DFT results

* VTiTa3C5 in R3m, Va_C^0 (site 4 of 5), 40-atom cell: DFT (r2SCAN) (remark: doubtful: the cells may differ in a second way, such as a distortion that only some of them made, so their differences needn't come from the stated change) average DOS within approximately ±0.4 eV of the Fermi level 0.348 states/eV per atom
* Mo2C in P-31m: N12-SX average DOS within approximately ±0.4 eV of the Fermi level 0.496 states/eV per atom
* delta-Al3Pd2 in P-3m1, Si_Pd, 1 in 18: rMS-RPBEl average DOS within approximately ±0.4 eV of the Fermi level 0.219 states/eV per atom
* SnAgMg in I4/mmm, Pd_Ag, 1 in 10: BEEF-vdW average DOS within approximately ±0.4 eV of the Fermi level 0.372 states/eV per atom
* Ti5Se2S2 in C2/m: DFT (PBEsol) average DOS within approximately ±0.4 eV of the Fermi level 0.716 states/eV per atom, mixing energy relative to Ti5Se4 and Ti5S4 in the I4/m structure -4.814 meV atom⁻¹
* Hf4Zr3C7 in R-3m, neutral Zr vacancy (site 2 of 2), 42-atom cell: DFT (r2SCAN) average DOS within approximately ±0.4 eV of the Fermi level 0.261 states/eV per atom
* GaBaP2O8 in C2/m, Se_P, 1 in 8: DFT (r2SCAN) (remark: doubtful: the average over energy may be far from the value at the Fermi level itself, and can even change the other way) average DOS within approximately ±0.4 eV of the Fermi level 0.601 states/eV per atom
* Al3PtCa2 in R-3m, Mg_Ca, 25% Mg: hybrid DFT (HSE06) average DOS within approximately ±0.4 eV of the Fermi level 0.335 states/eV per atom
* Mn8WNb3 in P3m1: MS1 average DOS within approximately ±0.4 eV of the Fermi level 1.304 states/eV per atom
* SnRh6Sb in Fm-3m, V_Sn^0, 32-atom cell: HSE12s average DOS within approximately ±0.4 eV of the Fermi level 0.578 states/eV per atom
* Nb14TaSb in P4/mmm, V_Nb^0 (site 1 of 5), 32-atom cell: r2SCAN+SOC average DOS within approximately ±0.4 eV of the Fermi level 1.063 states/eV per atom
* Sr2PtPd3 in R-3m: hybrid DFT (HSE06) average DOS within approximately ±0.4 eV of the Fermi level 0.283 states/eV per atom
* Pt3Y2MgGe4 in P-4m2: DFT (PBEsol) average DOS within approximately ±0.4 eV of the Fermi level 0.346 states/eV per atom
* W3Nb13 in Amm2, V_Nb^0 (site 3 of 7), 32-atom cell: hybrid DFT (HSE06) average DOS within approximately ±0.4 eV of the Fermi level 0.921 states/eV per atom
* RuLaGe in P4/nmm, V_Ru^0, 24-atom cell: v2-sregTM average DOS within approximately ±0.4 eV of the Fermi level 0.762 states/eV per atom
* FeCoPd2Ni5 in Cm: DFT (r2SCAN) average DOS within approximately ±0.4 eV of the Fermi level 0.856 states/eV per atom, electron spin polarization in an energy window around E_F -69.36 %, G_Hill 80.12 GPa, Hill Young's modulus E_H 212.1 GPa, maximum local spin moment 3.235 μ_B, mixing energy relative to Co2Pd2Ni5 and Fe2Pd2Ni5 in the C2/m structure -3.751 meV atom⁻¹
* GaIr2Sr2Ge in P4mm, In_Ge, 1 in 4: r2SCAN+SOC average DOS within approximately ±0.4 eV of the Fermi level 0.430 states/eV per atom
* Hf6FeTe2 in P31m, Cl substituting for Te, 1 in 6: vdW-DF3-opt2 average DOS within approximately ±0.4 eV of the Fermi level 0.753 states/eV per atom
* Ir2NiCu2Al3 in Cmm2, neutral H interstitial, 32-atom cell: DFT (PBEsol) average DOS within approximately ±0.4 eV of the Fermi level 0.505 states/eV per atom
* Al2Cu3Ag2 in P3m1: rSCAN (remark: doubtful: the k-mesh, or the interpolation on it, may be too coarse) average DOS within approximately ±0.4 eV of the Fermi level 0.225 states/eV per atom
* V7Ru in Im-3m, neutral Ru-on-V antisite (next to 2 Ru and 6 V), 32-atom cell: DFT (PBEsol) average DOS within approximately ±0.4 eV of the Fermi level 1.180 states/eV per atom
* GaCuTi4N2 in P-6m2, Cu_i^0, 32-atom cell: rMS-RPBEl average DOS within approximately ±0.4 eV of the Fermi level 0.546 states/eV per atom
* Zr3N2S in P6_3/mmc, N_i^0, 48-atom cell: HSE03 average DOS within approximately ±0.4 eV of the Fermi level 0.287 states/eV per atom
* Cu5Mg in P6/mmm, Mn_Mg, 1 in 6: AM05 average DOS within approximately ±0.4 eV of the Fermi level 0.346 states/eV per atom, electron spin polarization in an energy window around E_F -8.27 %, M_tot per cell 4.329 μ_B, maximum local spin moment 4.182 μ_B